Simulation summary

We ran DFT (PBEsol) on GaIn2B3Sb6 (space group P3m1) and found that its density of states within about 0.4 eV of the Fermi level is 0.251 states/eV per atom.

We ran DFT (PBEsol) on monoclinic ordered GeS1.25Te0.25Se0.5 (space group Cm, no. 8) and found that its density of states within about 0.4 eV of the Fermi level is 0.281 states/eV per atom.

We ran DFT (PBE) on tetragonal Ca5Ge3H (space group I4/mcm, no. 140) (+4.5% shear deformation between [100] and [001]) (remark: doubtful) and found that its density of states within about 0.4 eV of the Fermi level is 0.426 states/eV per atom.

When orthorhombic Al3CuIrNi (space group Cmcm, no. 63) (constrained to the CoNiCuAl3 lattice) is calculated with DFT (PBEsol), the density of states within about 0.4 eV of the Fermi level is 0.364 states/eV per atom.

When hexagonal MnMoN2 (space group P-6m2, no. 187) (at 9 GPa) is calculated with DFT (PBEsol), the density of states within about 0.4 eV of the Fermi level is 0.481 states/eV per atom and the largest spin moment on one atom is 1.927 μB.

When rhombohedral CoIr (space group R-3m, no. 166) (-2.4% (11-20) biaxial strain, out-of-plane dimension fixed) is calculated with DFT (PBEsol), the density of states within about 0.4 eV of the Fermi level is 1.245 states/eV per atom, the largest spin moment on one atom is 1.290 μB, the energy relative to the unstrained cell is 35.02 meV/atom and the mean in-plane stress, positive in tension is -19.89 GPa.

When tetragonal Co9NbTiW (space group P4mm, no. 99) is calculated with DFT (PBEsol), the density of states within about 0.4 eV of the Fermi level is 1.089 states/eV per atom.

When CoFe (Pm-3m) is measured, the ordered moment is 2.9 μB (for Fe). We ran RPBE on orthorhombic CoFe (space group Imma, no. 74) and found that its density of states within about 0.4 eV of the Fermi level is 1.145 states/eV per atom, its spin polarisation near the Fermi level is -39.45 % and its largest spin moment on one atom is 2.518 μB.

When HfW2TiO8 (space group Cmm2) (+1.5% biaxial strain in the (001) plane) is calculated with revPBE, the density of states within about 0.4 eV of the Fermi level is 0.421 states/eV per atom, the energy relative to the unstrained cell is 4.973 meV/atom and the mean in-plane stress, positive in tension is 4.914 GPa.

We ran LAK on monoclinic CN2Ti2V (space group C2/m, no. 12) (-1.5% (100) biaxial strain, out-of-plane dimension fixed) and found that its density of states within about 0.4 eV of the Fermi level is 0.393 states/eV per atom.

We ran DFT (PBE) on cubic CInMn3 (space group Pm-3m, no. 221) (ISPIN = 1) and found that its density of states within about 0.4 eV of the Fermi level is 1.623 states/eV per atom.

When monoclinic C2N4Nb3W3 (space group Cm, no. 8) (biaxial ε_∥ = +0.75%, (001) plane) is calculated with DFT (PBE), the density of states within about 0.4 eV of the Fermi level is 0.191 states/eV per atom, the energy relative to the unstrained cell is 2.421 meV/atom and the mean in-plane stress, positive in tension is 4.967 GPa.

We ran DFT (PBEsol) on tetragonal P4Ta (space group P4/mmm, no. 123) (remark: doubtful) and found that its density of states within about 0.4 eV of the Fermi level is 0.354 states/eV per atom.

When monoclinic O8Ta3W (space group P2/m, no. 10) is calculated with DFT (PBE), the density of states within about 0.4 eV of the Fermi level is 0.389 states/eV per atom.

When Sn4C9Si3 (space group P3m1) (at 8 GPa) is calculated with rVV10, the density of states within about 0.4 eV of the Fermi level is 0.166 states/eV per atom.

When Ti6C5N (space group C2/m) is calculated with optB88-vdW, the density of states within about 0.4 eV of the Fermi level is 0.195 states/eV per atom.

When rhombohedral C7Ta5W2 (space group R-3m, no. 166) (at 5 GPa) is calculated with DFT (r2SCAN), the density of states within about 0.4 eV of the Fermi level is 0.340 states/eV per atom.

When LiC12 (space group P6/mmm) (+1.2% uniaxial strain along [1-100]) is calculated with vdW-DF-C09, the density of states within about 0.4 eV of the Fermi level is 0.128 states/eV per atom.

When Ni3O4 spinel is calculated with AM05 (remark: doubtful), the density of states within about 0.4 eV of the Fermi level is 0.565 states/eV per atom, the spin polarisation near the Fermi level is -46.68 % and the largest spin moment on one atom is 0.818 μB.

When monoclinic FeNi2Pt3 (space group P2/m, no. 10) (biaxial ε_∥ = +1.6%, (001) plane) is calculated with DFT (PBEsol), the density of states within about 0.4 eV of the Fermi level is 1.238 states/eV per atom, the spin polarisation near the Fermi level is -33.58 %, the largest spin moment on one atom is 2.941 μB, the energy relative to the unstrained cell is 8.890 meV/atom and the mean in-plane stress, positive in tension is 6.767 GPa.

When TaW2MoSe8 (space group P3m1) (-1.2% biaxial strain in the (0001) plane) is calculated with PBE+D3(BJ), the density of states within about 0.4 eV of the Fermi level is 0.212 states/eV per atom, the energy relative to the unstrained cell is 4.286 meV/atom and the mean in-plane stress, positive in tension is -2.764 GPa.

When orthorhombic HgSi4 (space group Ccce, no. 68) (constrained to the CuSi4 lattice) is calculated with DFT (PBEsol), the density of states within about 0.4 eV of the Fermi level is 0.394 states/eV per atom and the highest zone-centre vibration of the computed cell is 497.2 cm⁻¹.

We ran DFT (PBE) on NbWCN (space group P3m1) (+2.4% biaxial strain in the (0001) plane) and found that its density of states within about 0.4 eV of the Fermi level is 0.419 states/eV per atom and its mean in-plane stress, positive in tension is 14.88 GPa.

We ran DFT (PBEsol) on ZrTi7Si8 (space group Pmmm) (+1% uniaxial strain along [100]) and found that its density of states within about 0.4 eV of the Fermi level is 0.575 states/eV per atom and its uniaxial stress, positive in tension is 1.207 GPa.